DFT results

Task: estimate the r2SCAN on HSE06 geometries result for interstitial iron (Fe_i) in alpha-GaN (charge +2, spin 2, about Cs symmetry, nucleus: Ga with 4 N at 1.93 to 1.99 Å, 3.91 Å from the atom with the most spin).
Answer: e²qQ/h for ⁶⁹Ga 19.0 MHz and site spin magnetisation (Voronoi-cell integration) 0.017 electrons

Task: estimate the PBEsol on HSE06 geometries result for a gallium–oxygen divacancy (VGa–VO) in beta-Ga2O3 (C2/m, No. 12) (charge 0, spin 1/2, on the Ga site with 4 O at a mean 1.84 Å and the O site with 3 Ga at a mean 1.91 Å, about Cs symmetry, nucleus: Ga with 4 O at 1.82 to 1.87 Å, 4.29 Å from the atom with the most spin).
Answer: e²qQ/h for ⁶⁹Ga 15.3 MHz and site spin magnetisation (Voronoi-cell integration) 0.000 electrons

Q: What does PBEsol on HSE06 geometries give for a zinc divacancy (VZn–VZn) in InGaZnO4 (P2/m, No. 10) (Ga and Zn ordered in rows, charge -1, spin 1/2, about C1 symmetry, nucleus: Ga with 5 O at 1.88 to 2.06 Å, 2.89 Å from the atom with the most spin)?
A: The e²qQ/h for ⁶⁹Ga is 23.4 MHz and the site spin magnetisation (Voronoi-cell integration) is 0.000 electrons.